First-principles data

crystal, symmetry, functional, ΔE_mix vs. Pca21 PdSeS and Pca21 PdTeS [meV atom⁻¹]
Pd2TeSeS2, P21, DFT-PBEsol, 8.538